RbAlS2 (C2, #5), neutral Rb vacancy (V_Rb), pure-element reservoirs, 32-atom supercell
functional: r2SCAN
remark: doubtful: it includes the strain energy of another functional's geometry
E_form: 4.15 eV

LuAlB2O6 (R-3), Cl substituting for O, 1 in 24
functional: r2SCAN
net spin magnetic moment per cell: 1 Bohr magnetons
maximum site-projected spin moment: 0.183 Bohr magnetons